Crystal & Case & Functional & Remark & Defect level (+1/0) above the valence band edge of monolayer WSe$_{2}$ [eV] & Adiabatic (+1/0) trap level below the monolayer WSe$_{2}$ conduction band [eV] & Thermodynamic transition level ε(+1/0) relative to the valence band maximum of amorphous HfO$_{2}$ [eV] & Trap level (+1/0) below E$_{C}$ of a-HfO$_{2}$ [eV] & Defect level (0/-1) above the valence band edge of monolayer WSe$_{2}$ [eV] & Adiabatic (0/-1) trap level below the monolayer WSe$_{2}$ conduction band [eV] \\
\hline
H_i near the a-HfO$_{2}$/1L-WSe$_{2}$ interface & distance to interface 2 = 5.6 Å, in a-HfO$_{2}$, CN(O) = 1 at q = +1, CN(Hf) = 3 at q = -1 & HSE06+D3(BJ) & one site in one model; one charge is only metastable; this method missed its lab check & 3.49 & -1.74 & 5.80 & -0.24 & -0.25 & 2.00 \\